Simulation summary

## Na$_2$Mn$_3$(AsO$_4$)$_3$ (space group C2/c, #15)
r²SCAN+U results
remark: the magnetic order is undecided
largest site-resolved magnetic moment: 4.24 μ_B
magnetisation μ$_{0M}$: 0.67 T
absolute spin polarisation at the Fermi level: 100 %
energy of the lowest non-ferromagnetic order relative to the ferromagnetic state: 1 meV per magnetic atom

## Eu$_2$HBO$_5$ (space group P1, #1)
r2SCAN results
remark: the magnetic order is undecided
largest site-resolved magnetic moment: 5.97 μ_B
magnetisation μ$_{0M}$: 1.32 T
energy of the lowest non-ferromagnetic order relative to the ferromagnetic state: 0.0 meV per magnetic atom

## TiFe$_2$As (space group I4/mmm, #139)
PBE results
largest site-resolved magnetic moment: 0.95 μ_B
magnetisation μ$_{0M}$: 0.00 T
absolute spin polarisation at the Fermi level: 0.0 %
energy of the lowest non-ferromagnetic order relative to the ferromagnetic state: -22.3 meV per magnetic atom

## KNiCrF6 (space group P2/m)
r²SCAN+U+rVV10 results
remark: the magnetic order is undecided
largest site-resolved magnetic moment: 2.39 μ_B
magnetisation μ$_{0M}$: 0.10 T
energy of the lowest non-ferromagnetic order relative to the ferromagnetic state: -2 meV per magnetic atom

## Hf$_5$Mn$_6$Fe$_4$ (space group I4$_1$/a, #88)
r2SCAN results
largest site-resolved magnetic moment: 2.95 μ_B
magnetisation μ$_{0M}$: 0.60 T
absolute spin polarisation at the Fermi level: 3 %
energy of the lowest non-ferromagnetic order relative to the ferromagnetic state: -47 meV per magnetic atom

## Rb$_2$NaCrF$_5$ (space group P4/mmm, #123)
r2SCAN results
largest site-resolved magnetic moment: 2.84 μ_B
magnetisation μ$_{0M}$: 0.00 T
energy of the lowest non-ferromagnetic order relative to the ferromagnetic state: -44 meV per magnetic atom

## Fe$_2$VS$_4$ (space group Cc, #9)
r²SCAN+rVV10 results
largest site-resolved magnetic moment: 3.43 μ_B
magnetisation μ$_{0M}$: 0.00 T
energy of the lowest non-ferromagnetic order relative to the ferromagnetic state: -183 meV per magnetic atom

## LaCoNi$_4$ (space group P$\bar{6}$m2, #187)
r2SCAN results
largest site-resolved magnetic moment: 1.77 μ_B
magnetisation μ$_{0M}$: 0.42 T
absolute spin polarisation at the Fermi level: 63 %
energy of the lowest non-ferromagnetic order relative to the ferromagnetic state: 21 meV per magnetic atom